Computed values

Within PBEsol on HSE06 geometries, the $\mathrm{C_{O}}$–$\mathrm{Ta_{Hf}}$ pair in monoclinic hafnium dioxide (charge state -2, total spin 1/2, O site with CN = 4 (avg. O–Hf 2.20 Å), point group ≈ C1) is found to have a total spin-up minus spin-down population of the C atoms of 0.02 electrons, a total spin-up minus spin-down population of the Hf atoms of 0.28 electrons, a total spin-up minus spin-down population of the O atoms of 0.28 electrons and a total spin-up minus spin-down population of the Ta atoms of 0.42 electrons.
Cl on C's site next to Ga on Si's site in 4H-SiC (space group P63mc) (4H polytype, charge +1, spin 1/2, on the hexagonal site of C and the hexagonal site of Si, about Cs symmetry) was studied in PBEsol on HSE06 geometries, where its total spin-up minus spin-down population of the C atoms equals 0.30 electrons, its total spin-up minus spin-down population of the Cl atoms equals 0.02 electrons, its total spin-up minus spin-down population of the Ga atoms equals 0.00 electrons and its total spin-up minus spin-down population of the Si atoms equals 0.67 electrons.
Within PBEsol on HSE06 geometries, the $\mathrm{C_{O}}$–$\mathrm{Ga_{Hf}}$ pair in ordered Hf$_{0.5}$Zr$_{0.5}$O$_2$ (space group Pc) (polar o-phase, (001) planes stacked Hf/Zr/Hf/Zr, q = 0, spin state S = 1/2, O site with a first shell of 2 Hf + 1 Zr at d$_{avg}$ = 2.11 Å, local symmetry ~C1) (remark: this charge is never the stable one) is found to have a total spin-up minus spin-down population of the C atoms of 0.70 electrons, a total spin-up minus spin-down population of the Ga atoms of 0.01 electrons, a total spin-up minus spin-down population of the Hf atoms of 0.02 electrons, a total spin-up minus spin-down population of the O atoms of 0.23 electrons and a total spin-up minus spin-down population of the Zr atoms of 0.03 electrons.
Within HSE06 hybrid DFT, Cr on C's site in C (space group Fd-3m) (charge 0, spin 1, about Td symmetry) is found to have a total spin-up minus spin-down population of the C atoms of 0.02 electrons and a total spin-up minus spin-down population of the Cr atoms of 1.98 electrons.